We ran rev-vdW-DF2//r2SCAN+rVV10 on the reaction 1/2 Cl2(g) → Cl(surface) on Si(111), with one Cl on each top Si atom, after adsorbing 5.2 Cl per nm² (1.15 nm² cell) (remark: r2SCAN+rVV10 missed its lab check on metals; a rebuilt layer, which a real surface needn't reach) and found that its mean reaction energy (from zero up to this coverage) is -1.06 eV and its mean reaction energy (from 3.5 per nm² up to this coverage) is -1.63 eV.